Simulation summary

[r2SCAN meta-GGA] cubic BiZnTi6 (Pm-3, no. 200): ω_p = 1.79 eV, Fermi-surface rms average of v_F = 1.22 ×10⁵ m/s, product of electrical resistivity ρ and carrier mean free path λ = 20.9 ×10⁻¹⁶ Ω m²
[r2SCAN meta-GGA] monoclinic VTi8Ge2 (C2/m, no. 12): ω_p = 1.38 eV, Fermi-surface rms average of v_F = 1.24 ×10⁵ m/s, product of electrical resistivity ρ and carrier mean free path λ = 34.2 ×10⁻¹⁶ Ω m², lowest plasma frequency ω_p = 1.23 eV, ω_p,max = 1.58 eV, best-axis ρλ = 26.8 ×10⁻¹⁶ Ω m²
[r2SCAN meta-GGA] titanium tin carbide MAX phase: ω_p = 4.68 eV, Fermi-surface rms average of v_F = 5.51 ×10⁵ m/s, product of electrical resistivity ρ and carrier mean free path λ = 13.1 ×10⁻¹⁶ Ω m², lowest plasma frequency ω_p = 3.47 eV, ω_p,max = 5.18 eV, best-axis ρλ = 10.4 ×10⁻¹⁶ Ω m²
[r2SCAN meta-GGA] orthorhombic BiHf3 (Cmcm, no. 63): ω_p = 3.18 eV, Fermi-surface rms average of v_F = 3.24 ×10⁵ m/s, product of electrical resistivity ρ and carrier mean free path λ = 16.8 ×10⁻¹⁶ Ω m², lowest plasma frequency ω_p = 3.01 eV, ω_p,max = 3.37 eV, best-axis ρλ = 15.1 ×10⁻¹⁶ Ω m²